Compound, Symmetry, Case, Method, Remark, "Nearest-neighbour distance dNN of Ti (neighbour: N), charge +4 [Å]", "Nearest-neighbour distance dNN of Ti (neighbour: N), charge +3 [Å]", "Nearest-neighbour distance dNN of Ti (neighbour: N), charge +1 [Å]", "Nearest-neighbour distance dNN of Ti (neighbour: N), charge 0 [Å]", "Nearest-neighbour distance dNN of Ti (neighbour: N), charge -1 [Å]"
YAl3N4, Cm, "Ti in an interstitial position, alloy with an ordered atomic arrangement", DFT-r2SCAN, this charge state isn't settled, 1.89, 1.91, 2.13, 2.14, 2.12